Simulation summary

## lanthanum-doped zinc blende Al0.75Sc0.25N, 8.33 at.% on the cation sublattice, relaxed lattice parameters and positions (zero stress), one Al32Sc12La4N48 SQS, no configurational averaging
r2SCAN+rVV10 results
effective coordination number of Al: 4.0
mean bond length of Al: 1.918 Å
effective coordination number of Sc: 4.0
mean bond length of Sc: 2.078 Å
effective coordination number of La: 4.0
mean bond length of La: 2.329 Å

## metal–ferroelectric–metal stack (P4mm BaTiO3 (001) film, IrAl (001) electrodes with Ir termination, short-circuited), ferroelectric thickness 17 cation layers, BaO terminal planes, CsCl-structure IrAl contacts strained to match the film, ideally abrupt interfaces, one domain
r2SCAN+rVV10 results
remark: not checked against measurements; the electrode is strained by up to 6.2%; carriers spilled into the film in r2SCAN+rVV10, so barriers and fields reflect a pinned band edge, not the interface
out-of-plane electric field in the film (negative if it opposes the polarization): 3.0 MV/cm

## substitution step from [AsO2(OH)2]⁻ to [AsO2(H3SiO4)(OH)]⁻ in water (H4SiO4 consumed, H2O released), ligand, in any protonation state: silicate
ωB97M-V/SMD//B3LYP-D4 with 12 explicit outer waters results
remark: not checked against measurements, and ωB97M-V/SMD's mean absolute error on binding constants is 1.8 log units
log10 of the equilibrium constant at 25 °C: -2.1
standard Gibbs energy of reaction at 25 °C: 11.9 kJ/mol

## product complex of the gas-phase reaction Zr(N(CH3)2)4 + SiH3OH → Zr(N(CH3)2)3(OSiH3) + HN(CH3)2, singlet; second reactant: a molecular model of a lone silanol, in its smallest model; surface modeled: silica
r2SCAN-D4//ωB97X-D3(BJ) results
remark: not checked against measurements
enthalpy at 298 K relative to the separated reactants: -151.9 kJ/mol